Simulation summary

mBEEF run on Rb3K5Pd4S4Se4 (space group P1, no. 1) (remark: doubtful: it includes the strain energy of another functional's geometry) finished: E_mix (ref. Rb2PdSSe and K2PdSSe, both Cm) = 4.664 meV/atom